First-principles data

Q: What does r2SCAN meta-GGA give for MoCu₅ [P-62m] (lattice parameters set to MoPd₅ values)?
A: The elastic constant C33 is 126.5 GPa, the elastic constant C44 is 28.28 GPa, the Poisson's ratio (Hill average) is 0.264, the longitudinal speed of sound in a polycrystal is 3.423 km/s, the transverse speed of sound in a polycrystal is 1.940 km/s and the elastic Debye temperature is 261.3 K.

Q: What does DFT (PBEsol) give for HfTiCo2Ge4 [P4mm]?
A: The elastic constant C33 is 206.7 GPa, the elastic constant C44 is 96.63 GPa, the Poisson's ratio (Hill average) is 0.254, the longitudinal speed of sound in a polycrystal is 5.335 km/s, the transverse speed of sound in a polycrystal is 3.065 km/s and the elastic Debye temperature is 413.9 K.

Q: What does r2SCAN meta-GGA give for SrCdS₂O₈ [R-3] (lattice parameters set to SrMgS₂O₈ values)?
A: The elastic constant C33 is 108.5 GPa, the elastic constant C44 is 53.64 GPa, the Poisson's ratio (Hill average) is 0.316, the longitudinal speed of sound in a polycrystal is 5.677 km/s, the transverse speed of sound in a polycrystal is 2.943 km/s and the elastic Debye temperature is 432.2 K.

Q: What does N12 give for BaMgAg₂Ta₂O₈ [P-3]?
A: The elastic constant C33 is 117.0 GPa, the elastic constant C44 is 29.88 GPa, the Poisson's ratio (Hill average) is 0.347, the longitudinal speed of sound in a polycrystal is 4.140 km/s, the transverse speed of sound in a polycrystal is 2.002 km/s and the elastic Debye temperature is 275.2 K.

Q: What does DFT (PBEsol) give for YPt3Ge [P4mm]?
A: The elastic constant C33 is 211.0 GPa, the elastic constant C44 is 34.40 GPa, the Poisson's ratio (Hill average) is 0.329, the longitudinal speed of sound in a polycrystal is 3.916 km/s, the transverse speed of sound in a polycrystal is 1.979 km/s and the elastic Debye temperature is 250.6 K.

Q: What does r2SCAN meta-GGA give for Ti₂Co₃Al [R-3m]?
A: The elastic constant C33 is 343.5 GPa, the elastic constant C44 is 84.04 GPa, the Poisson's ratio (Hill average) is 0.275, the longitudinal speed of sound in a polycrystal is 7.200 km/s, the transverse speed of sound in a polycrystal is 4.014 km/s and the elastic Debye temperature is 571.4 K.

Q: What does r2SCAN meta-GGA give for silver aluminum sulfide (AgAlS₂) [P3m1]?
A: The elastic constant C33 is 188.9 GPa, the elastic constant C44 is 21.33 GPa, the Poisson's ratio (Hill average) is 0.322, the longitudinal speed of sound in a polycrystal is 5.383 km/s, the transverse speed of sound in a polycrystal is 2.759 km/s and the elastic Debye temperature is 348.8 K.

Task: estimate the DFT (PBEsol) result for CsCdCoH₆ [P312].
Answer: elastic constant C33 52.55 GPa, elastic constant C44 6.05 GPa, Poisson's ratio (Hill average) 0.341, longitudinal speed of sound in a polycrystal 3.447 km/s, transverse speed of sound in a polycrystal 1.692 km/s and elastic Debye temperature 239.4 K

Q: What does r2SCAN meta-GGA give for rubidium hexafluorobromate (RbBrF₆) [R-3m]?
A: The elastic constant C33 is 32.50 GPa, the elastic constant C44 is 5.69 GPa, the Poisson's ratio (Hill average) is 0.314, the longitudinal speed of sound in a polycrystal is 2.803 km/s, the transverse speed of sound in a polycrystal is 1.459 km/s and the elastic Debye temperature is 190.0 K.

Task: estimate the HSE06 hybrid DFT result for Hf4Si2GeZn [P-6m2].
Answer: elastic constant C33 165.4 GPa, elastic constant C44 72.40 GPa, Poisson's ratio (Hill average) 0.358, longitudinal speed of sound in a polycrystal 4.008 km/s, transverse speed of sound in a polycrystal 1.885 km/s and elastic Debye temperature 233.3 K

Q: What does r2SCAN meta-GGA give for YZr₃N₄ [P6₃/mmc]?
A: The elastic constant C33 is 433.8 GPa, the elastic constant C44 is 154.6 GPa, the Poisson's ratio (Hill average) is 0.235, the longitudinal speed of sound in a polycrystal is 7.934 km/s, the transverse speed of sound in a polycrystal is 4.670 km/s and the elastic Debye temperature is 662.3 K.

Task: estimate the DFT (PBEsol) result for Cu2TiN2 [P-3m1].
Answer: elastic constant C33 235.2 GPa, elastic constant C44 89.47 GPa, Poisson's ratio (Hill average) 0.291, longitudinal speed of sound in a polycrystal 6.933 km/s, transverse speed of sound in a polycrystal 3.762 km/s and elastic Debye temperature 582.0 K